Computed values

GGA-PBEsol gives α-cristobalite SiO2 (space group P43212) (at 7.5 GPa) an effective mass of electrons of 0.46 m_e. Experimentally, SiO2 (amorphous) has an electron mass of 0.5 m_e (film, tunnelling effective mass, thermally grown thin oxide, Fowler-Nordheim tunnelling). r2SCAN meta-GGA predicts that Mo5B2Si T2 phase ((001) in-plane biaxial strain of +2.4%, no out-of-plane cell relaxation) has a nearest-neighbor distance averaged over all atoms of 2.343 Å, a shortest bond length from B to its first coordination sphere of 2.132 Å and a longest center-to-vertex distance in the B coordination polyhedron of 2.448 Å. HSE06@PBE gives Mg1 O2 Sn1 (space group P2_1/m) a calculated minimum direct band gap of 3.170 eV. rev-vdW-DF2 predicts that ZrWC2 (space group P-6m2) has an average volume per atom of 11.8 A^3/atom. PBEsol+U predicts that Nb1 O6 Sr2 Ti1 (space group P4/mmm) has an electronic DOS in a window of about ±0.2 eV centered on the Fermi energy of 0.216 states/eV per atom. GGA-PBEsol predicts that Hf1 Nb2 O8 Ti1 (space group Cmm2) has a total magnetic moment per atom of 0.13 μB per atom. GGA-PBE gives C1 N1 Ti2 (space group Pmm2) ((100) plane strained biaxially by +2.4%) a longest center-to-vertex distance in the N coordination polyhedron of 2.209 Å and an ε_zz (z normal to the (100) plane) of -0.913 %. GGA-PBEsol gives Ga2TeS (space group P4/mmm) (at 1 GPa) a ΔV/V of -1.467 %. vdW-DF-cx predicts that Ba2 S3 (space group I4_1md) (+3% [001] uniaxial strain) has an effective mass of electrons of 0.58 m_e. revPBE gives PdTiN2 (space group P63/mmc) (remark: doubtful) an electronic DOS in a window of about ±0.2 eV centered on the Fermi energy of 0.411 states/eV per atom. GGA-PBEsol predicts that C1 N1 Ta1 V1 (space group P31m) (+0.75% [11-20] uniaxial strain) has an electronic DOS in a window of about ±0.4 eV centered on the Fermi energy of 0.608 states/eV per atom, an energy relative to the unstrained structure of 0.822 meV atom⁻¹ and a uniaxial stress σ (positive in tension) of 3.665 GPa. SevenNet-l3i5 (machine-learned potential) predicts that Au1 In2 Sn1 (space group P3m1) has a lowest optical phonon frequency at Γ (imaginary shown as negative) of 18.90 cm^-1. GGA-PBE predicts that As1 Cu3 S4 (space group Pmn2_1) ((001) plane strained biaxially by +0.5%) has an energy relative to the unstrained structure of 0.352 meV atom⁻¹ and an average in-plane normal stress (+ tensile, − compressive) of 0.724 GPa. GGA-PBEsol predicts that AlB2-type hafnium diboride (uniaxially strained by +3% along [0001], zero transverse strain) has an electronic DOS in a window of about ±0.2 eV centered on the Fermi energy of 0.094 states/eV per atom, an energy relative to the unstrained structure of 12.13 meV atom⁻¹ and a uniaxial stress σ (positive in tension) of 13.20 GPa. GGA-PBEsol predicts that As3 Ga4 P1 (space group P-43m) (keeping the In4As3P lattice) (remark: doubtful: the pseudopotential, basis or grid may have caused an error; without LO-TO splitting) has an ω_max(Γ) of 265 cm^-1. GGA-PBE gives Al4 Mg1 O8 Zn1 (space group F-43m) (remark: doubtful: it includes the strain energy of another functional's geometry) a ΔE_f of -2.75 eV atom⁻¹. GGA-PBEsol predicts that Ge1 Mo1 Si1 (space group Pnma) ((001) plane strained biaxially by +2.4%) has an a of 6.348 Å, a b of 3.445 Å, a c of 8.396 Å, a calculated density of 7.114 g/cm³, a nearest-neighbor distance averaged over all atoms of 2.552 Å and a longest center-to-vertex distance in the Ge coordination polyhedron of 3.022 Å. GGA-PBEsol gives Sb1 Te4 (space group P4/mcc) ((001) plane strained biaxially by +1.6%) an average in-plane normal stress (+ tensile, − compressive) of 1.836 GPa. GGA-PBEsol gives L12 Fe3Ga (space group Pm-3m) (remark: doubtful) an electronic DOS in a window of about ±0.2 eV centered on the Fermi energy of 0.452 states/eV per atom and a spin polarisation near the Fermi level of -26.28 %. RPBE gives C14 Laves phase TaCo2 (magnetic ordering: ferromagnetic) (remark: doubtful: it includes the strain energy of another functional's geometry) a ΔE_f of -0.19 eV atom⁻¹. HSE06@PBE predicts that Al1 Ga1 In1 P3 (space group Imm2) has a calculated minimum direct band gap of 2.150 eV. DFT-LDA predicts that Ag2 Cu7 Ni1 Pt2 (space group Pmm2) has an a of 3.647 Å, a b of 3.686 Å, a c of 11.06 Å, a calculated density of 12.39 g/cm³, a nearest-neighbor distance averaged over all atoms of 2.555 Å and a shortest bond length from Pt to its first coordination sphere of 2.546 Å. r2SCAN meta-GGA predicts that Fe2 La1 O6 Sb1 (space group R32) has a total magnetic moment per atom of 0.88 μB per atom. GGA-PBEsol gives Al2 As3 Ga2 Sb1 (space group Pm) (keeping the Ga2Al2P3Sb lattice) (remark: without LO-TO splitting) an ω_max(Γ) of 398 cm^-1.